Relaxed structures from a DFT study of the reaction Al(CH3)3* → Al(CH3)2* + CH3* on Al-terminated γ-TiAl(110) precovered with 19.0 Ti per nm²

They can include metastable forms and reference structures, such as a clean host or a free molecule. Learned potentials proposed many of the starting structures, and made any amorphous part.

A slab (Al48Ti62), relaxed in rev-vdW-DF2 with the first 48 atoms held:
110
Lattice="12.1905 0 0 -4.0635 11.2331 0 0 0 27.5" pbc="T T F"
Al 0 1.404 6
Al 4.064 1.404 6
Al 8.127 1.404 6
Al 0 4.212 6
Al 4.064 4.212 6
Al 8.127 4.212 6
Al 0 7.021 6
Al 4.064 7.021 6
Al 8.127 7.021 6
Al 0 9.829 6
Al 4.064 9.829 6
Al 8.127 9.829 6
Ti 2.032 0 7.404
Ti 6.095 0 7.404
Ti 10.159 0 7.404
Ti 2.032 2.808 7.404
Ti 6.095 2.808 7.404
Ti 10.159 2.808 7.404
Ti -2.032 5.617 7.404
Ti 2.032 5.617 7.404
Ti 6.095 5.617 7.404
Ti -2.032 8.425 7.404
Ti 2.032 8.425 7.404
Ti 6.095 8.425 7.404
Al 0 1.404 8.808
Al 4.064 1.404 8.808
Al 8.127 1.404 8.808
Al 0 4.212 8.808
Al 4.064 4.212 8.808
Al 8.127 4.212 8.808
Al 0 7.021 8.808
Al 4.064 7.021 8.808
Al 8.127 7.021 8.808
Al 0 9.829 8.808
Al 4.064 9.829 8.808
Al 8.127 9.829 8.808
Ti 2.032 0 10.212
Ti 6.095 0 10.212
Ti 10.159 0 10.212
Ti 2.032 2.808 10.212
Ti 6.095 2.808 10.212
Ti 10.159 2.808 10.212
Ti -2.032 5.617 10.212
Ti 2.032 5.617 10.212
Ti 6.095 5.617 10.212
Ti -2.032 8.425 10.212
Ti 2.032 8.425 10.212
Ti 6.095 8.425 10.212
Al 0 1.404 11.607
Al 4.072 1.422 11.616
Al 8.119 1.389 11.607
Al 0.01 4.209 11.606
Al 4.065 4.231 11.64
Al 8.117 4.216 11.601
Al 0.011 7.021 11.602
Al 4.062 7.02 11.627
Al 8.117 7.022 11.605
Al 0.011 9.832 11.604
Al 4.058 9.803 11.632
Al 8.12 9.828 11.606
Ti 10.146 2.783 12.948
Ti -2.026 5.6 12.926
Ti -2.027 8.449 12.932
Ti 2.041 0.035 12.966
Ti 2.03 2.827 13.004
Ti 6.114 2.827 12.98
Ti 2.039 5.629 13.032
Ti 6.084 5.64 13.039
Ti 2.033 8.401 13.034
Ti 6.088 8.404 13.035
Ti 2.026 11.219 12.98
Ti 6.089 11.201 12.98
Al -0.027 1.4 14.434
Al 8.112 1.355 14.421
Al 4.105 1.457 14.438
Al -0.054 4.148 14.412
Al 8.171 4.176 14.392
Al -0.094 7.029 14.364
Al 8.225 7.019 14.367
Al -0.031 9.894 14.409
Al 8.171 9.883 14.415
Al 4.078 4.254 14.513
Al 4.044 9.762 14.473
Al 4.056 7.016 15.194
Ti 10.167 5.56 15.732
Ti -2.023 8.514 15.732
Ti 2.066 0.104 15.764
Ti 10.101 2.744 15.754
Ti 2.021 2.838 15.845
Ti 6.183 2.836 15.795
Ti 1.718 5.614 15.81
Ti 6.395 5.616 15.827
Ti 1.718 8.426 15.837
Ti 6.403 8.402 15.829
Ti 2.034 11.205 15.803
Ti 6.054 11.153 15.785
Ti 8.134 1.343 17.213
Ti -0.28 7.028 17.245
Ti 8.412 7.022 17.229
Ti 4.096 9.441 17.213
Ti -0.398 1.394 17.302
Ti 4.38 1.5 17.299
Ti -0.04 4.132 17.283
Ti 8.255 4.155 17.264
Ti 3.915 4.509 17.252
Ti 8.316 9.947 17.279
Ti -0.167 9.966 17.296
Ti 2.769 7.038 17.775
Ti 5.335 6.976 17.774
Ti 2.004 1.3 18.128
